Simulation summary

LiYbAg2Sb2 in P-3m1, trigonal, +3% biaxial strain parallel to (0001) by DFT (PBEsol) => strain energy E_s 13.46 meV per atom, mean in-plane normal stress in the tension-positive convention 3.207 GPa
Zn2Gd in Fd-3m, cubic, +2% strain along [110], no Poisson relaxation by PET-OMat-S (machine-learned potential) => strain energy E_s 2.555 meV per atom, axial stress under uniaxial loading (tensile positive) 2.052 GPa
A15 Mo3Al in Pm-3n, cubic, +1% strain applied along the [111] axis by MACE-MPA-0 (machine-learned potential) => strain energy E_s 1.041 meV per atom, axial stress under uniaxial loading (tensile positive) 2.156 GPa
Sn5Pb4Si3 in P3m1, +1.5% biaxial strain in the (11-20) plane by PET-OMat-S (machine-learned potential) => strain energy E_s 3.098 meV per atom, mean in-plane normal stress in the tension-positive convention 0.945 GPa
K2SI3Br3 in Fmm2, +2.4% biaxial strain in the (001) plane by DFT-LDA => strain energy E_s 2.829 meV per atom, mean in-plane normal stress in the tension-positive convention 0.524 GPa
GeI3 in R-3, rhombohedral, -3% biaxial strain parallel to (10-10) by PET-OMAD-S+D3(BJ) (machine-learned potential) => strain energy E_s 6.604 meV per atom, mean in-plane normal stress in the tension-positive convention -1.028 GPa
Hg3Zn2S5 in R3m, +2% biaxial strain in the (11-20) plane, other dimensions held by optPBE-vdW => strain energy E_s 7.007 meV per atom, mean in-plane normal stress in the tension-positive convention 2.354 GPa
Y2NiZn in P2_1/m, monoclinic, +1.6% strain along [001], no Poisson relaxation by MACE-MPA-0 (machine-learned potential) => strain energy E_s 1.270 meV per atom, axial stress under uniaxial loading (tensile positive) 1.151 GPa
C4F6 in R-3m, rhombohedral, +3% biaxial strain parallel to (0001) by SevenNet-l3i5+D3(BJ) (machine-learned potential) => strain energy E_s 1.737 meV per atom, mean in-plane normal stress in the tension-positive convention 0.647 GPa
Pb3CdSe4 in P4/mmm, tetragonal, under biaxial strain of +2% in the (100) plane, other dimensions fixed by MACE-MPA-0 (machine-learned potential) => strain energy E_s 7.171 meV per atom, mean in-plane normal stress in the tension-positive convention 1.917 GPa
ZrTaSTe3 in P3m1, trigonal, -3% biaxial strain parallel to (0001) by r²SCAN+D3(BJ) (remark: doubtful) => strain energy E_s 16.46 meV per atom
Sr3Ag2Zn2Sb4 in P-3m1, trigonal, sheared by +6.75% between the [1-100] and [0001] axes by PET-OMAD-S (machine-learned potential) => strain energy E_s 6.598 meV per atom, σ_shear 1.224 GPa
α-NiMoO4 in C2/m, monoclinic, under biaxial strain of +2.4% in the (100) plane, other dimensions fixed by SevenNet-l3i5 (machine-learned potential) => strain energy E_s 11.93 meV per atom, mean in-plane normal stress in the tension-positive convention 5.881 GPa
NaLiGeTeO6 in R3, +1% biaxial strain in the (0001) plane by DFT (PBEsol) => strain energy E_s 2.085 meV per atom, mean in-plane normal stress in the tension-positive convention 3.134 GPa
Au4InSb3 in Cmmm, +0.75% biaxial strain in the (010) plane by MACE-MPA-0 (machine-learned potential) => strain energy E_s 1.101 meV per atom, mean in-plane normal stress in the tension-positive convention 0.961 GPa
TaCo2Ni in I-4m2, +4.5% shear strain between [100] and [001] by HISS (remark: doubtful) => strain energy E_s 10.87 meV per atom, σ_shear 6.013 GPa
Co3CuAl3 in R3m, rhombohedral, -1.5% strain applied along the [0001] axis by EAM (force field) (remark: doubtful: it relaxed to a cell whose proportions differ from the given one's by over 8%) => strain energy E_s 1.360 meV per atom, axial stress under uniaxial loading (tensile positive) -2.182 GPa
SiSSe in P2_1/c, monoclinic, +1% strain applied along the [001] axis by PET-OMAD-S+D3(BJ) (machine-learned potential) => strain energy E_s 0.423 meV per atom, axial stress under uniaxial loading (tensile positive) 0.630 GPa
TaTiCo3Cu in R3m, rhombohedral, +2.4% strain along [0001], no Poisson relaxation by EAM (force field) => strain energy E_s 6.019 meV per atom, axial stress under uniaxial loading (tensile positive) 5.928 GPa
TaVGe in Imma, orthorhombic, -2.4% strain applied along the [100] axis by PET-OMat-S (machine-learned potential) => strain energy E_s 4.618 meV per atom, axial stress under uniaxial loading (tensile positive) -3.723 GPa
TiPt2Al4 in R-3m, rhombohedral, +1.5% biaxial strain parallel to (11-20) by SevenNet-l3i5 (machine-learned potential) => strain energy E_s 3.993 meV per atom, mean in-plane normal stress in the tension-positive convention 2.623 GPa
Hf3ZrO8 in Amm2, orthorhombic, +2% biaxial strain parallel to (001) by DFT (PBEsol) => strain energy E_s 15.58 meV per atom, mean in-plane normal stress in the tension-positive convention 11.03 GPa
HgAsSb in P3m1, trigonal, +1% biaxial strain parallel to (0001) by SevenNet-0+D3(BJ) (machine-learned potential) => strain energy E_s 0.604 meV per atom, mean in-plane normal stress in the tension-positive convention 0.388 GPa
Cd2SnPbPAs3 in P1, triclinic, +3% biaxial strain parallel to (001) by PET-OMat-S (machine-learned potential) => strain energy E_s 9.059 meV per atom, mean in-plane normal stress in the tension-positive convention 1.568 GPa